## F loss from SiHF* to give SiH* and F* on the Si-terminated (111) facet of C54-type TiSi2 already carrying 17.6 Si adatoms per nm², 1.36 nm² of surface per periodic cell
optB88-vdW//rev-vdW-DF2 results
remark: the same calculation in rev-vdW-DF2 missed its lab check on clean surfaces' barriers; the surface itself rearranges; the layer rearranges into a lower form than its reference; the layer has a lower arrangement that the search missed; the search may have missed a lower arrangement of the layer
ETS − EIS, with the adsorbed reactant as initial state: 1.05 eV

## CH2NH* dissociation to CH2N* + H* at the (111) surface of molybdenum
rev-vdW-DF2 results
remark: this method missed its lab check
ETS − EIS, with the adsorbed reactant as initial state: 1.08 eV
transition-state energy relative to the gas-phase reactant: -1.31 eV

## *Ti(NH2)I2 → *Ti(NH2)I + *I on the N/Ti-terminated TiN(100) facet
r2SCAN+rVV10//rev-vdW-DF2 results
remark: the same calculation in rev-vdW-DF2 missed its lab check
ETS − EIS, with the adsorbed reactant as initial state: 0.54 eV

## HCN* dissociation to CH* + N* at the (111) surface of copper
optB88-vdW//rev-vdW-DF2 results
remark: the same calculation in rev-vdW-DF2 missed its lab check
ETS − EIS, with the adsorbed reactant as initial state: 2.40 eV
transition-state energy relative to the gas-phase reactant: 2.03 eV

## reaction cyclo[CCHCHCHCHCH]* → cyclo[CCCHCHCHCH]* + H* on Si-terminated hexagonal MoSi2(10-11)
optB88-vdW//rev-vdW-DF2 results
remark: the same calculation in rev-vdW-DF2 missed its lab check
ETS − EIS, with the adsorbed reactant as initial state: 1.02 eV

## the reaction Ru(CH2CHCHCH2)(PhEt)* → Ru(PhEt)* + CH2CHCHCH2* on Ru(0001) precovered with 0.6 PhEt per nm², 1.59 nm² cell, PhEt: ethylbenzene
r2SCAN+rVV10//rev-vdW-DF2 results
remark: the same calculation in rev-vdW-DF2 missed its lab check on clean surfaces' barriers; DFT didn't follow the whole path
ETS − EIS, with the adsorbed reactant as initial state: 0.52 eV
transition-state energy relative to the gas-phase reactant: -2.75 eV
transition-state energy relative to that on the clean surface, both referenced to the gas phase: 0.70 eV

## CCHCHCCHO* dissociation to CCHCHCCO* + H* at the (211) surface of rhodium
RPBE//rev-vdW-DF2 results
ETS − EIS, with the adsorbed reactant as initial state: 1.01 eV

## the reaction Nb(N(CH3)2)2* → Nb(N(CH3)2)* + N(CH3)2* on Si-terminated NbSi2(10-12)
RPBE//rev-vdW-DF2 results
ETS − EIS, with the adsorbed reactant as initial state: 0.39 eV

## surface reaction AlBr2Cl* → AlBr2* + Cl* on the Al-terminated γ-TiAl(110) surface
RPBE//rev-vdW-DF2 results
ETS − EIS, with the adsorbed reactant as initial state: 0.18 eV
transition-state energy relative to the gas-phase reactant: -1.07 eV

## decomposition SiH2F* → SiH2* + F* over MnP-structured RhSi (011), Si termination, axes b < a < c
rev-vdW-DF2 results
remark: this method missed its lab check
ETS − EIS, with the adsorbed reactant as initial state: 0.21 eV

## splitting of chemisorbed SiClI2 into adsorbed SiI2 and a chlorine adatom on Si-terminated CoSi2(111)
rev-vdW-DF2 results
remark: this method missed its lab check
ETS − EIS, with the adsorbed reactant as initial state: 0.30 eV

## the reaction CO* → C* + O* on Ir(111) precovered with 3.9 CH per nm², 1.03 nm² cell
optB88-vdW//rev-vdW-DF2 results
remark: the same calculation in rev-vdW-DF2 missed its lab check on clean surfaces' barriers
ETS − EIS, with the adsorbed reactant as initial state: 3.52 eV
activation energy of the reverse reaction from the separately adsorbed products: 1.74 eV
transition-state energy relative to the gas-phase reactant: 1.55 eV
transition-state energy relative to that on the clean surface, both referenced to the gas phase: 0.46 eV